DFT results

CdSnO3 (R32, #155) by DFT (LDA) (remark: doubtful: it includes the strain energy of another functional's geometry) → E_f -1.69 eV/atom
BiO2 (P4_2/mnm, #136), initial structure: Imma by DFT (PBEsol) → E_f -1.05 eV/atom
NiAgCo3 (Cm) by DFT (PBEsol) → E_f 0.22 eV/atom
AuAgCl6 (P312, #149) by SevenNet-0 (machine-learned potential) → E_f -0.19 eV/atom
Pd12CoSn3 (P4/mmm, #123) by DFT (PBEsol) → E_f -0.37 eV/atom
ZrCo5 (P6/mmm, #191) by RPA@PBEsol (remark: doubtful: it includes the strain energy of another functional's geometry) → E_f -0.08 eV/atom
MnFe2PtPd2 (P2/m) by GAM (remark: not the ground state; doubtful: it includes the strain energy of another functional's geometry) → E_f -0.17 eV/atom
TiPdGe (P-6m2) by OFR2 (remark: doubtful: it includes the strain energy of another functional's geometry) → E_f -0.64 eV/atom
MgFePd6 (Cmcm, #63) by DFT (r2SCAN) → E_f -0.31 eV/atom
NaPb4Ta3O12 (Im-3m, #229) by hybrid DFT (HSE06) → E_f -2.03 eV/atom
Ga3In4As4Sb3 (R3m, #160) by DFT (PBEsol) → E_f -0.17 eV/atom
CaPdPO6 (P312) by DFT (PBEsol) → E_f -1.73 eV/atom